DFT results

We ran r2SCAN+rVV10 on the reaction Ta-O + H2 → Ta-H + H-O of one molecule with one Ta-O bond in Ta2O5 in non-crystalline form (at one 2.02 Å bond picked as typical, with the attacked Ta bonded to 6 O, and the leaving O to 2 Ta at an angle of 167° to the bond) (remark: a learned potential made the glass; reducing the cations instead may be far more favourable; the attacked bond doesn't fully break; a higher saddle may lie on the way) and found that its ZPE correction to the TS energy (relative to the gas-phase molecule and the empty glass) is 0.21 eV.

We ran r2SCAN+rVV10 on the reaction Si-Si + H2 → Si-H + H-Si of one molecule with one Si-Si bond in silicon (amorphous, hydrogenated, 10 at.% H, cell formula H12Si108) (at one 2.33 Å bond picked as typical, with the attacked Si bonded to 4 Si, and the leaving Si to 4 Si at angles of 89°, 111° and 134° to the bond) (remark: a learned potential made the glass; other bonds change too; some cells of the glass have a lower form) and found that its ZPE correction to the TS energy (relative to the gas-phase molecule and the empty glass) is 0.03 eV.